rev-vdW-DF2 run on RuNiSrGe2 in F222 (remark: doubtful: it includes the strain energy of another functional's geometry) finished: energy of mixing from SrRu2Ge2 and SrNi2Ge2 in the I4/mmm structure = 1.139 meV/atom
DFT-HSE06 run on RuNi3Sr2Ge4 in C222 (remark: doubtful: the cell and its end members may not have kept one structure) finished: energy of mixing from SrRu2Ge2 and SrNi2Ge2 in the I4/mmm structure = -7.271 meV/atom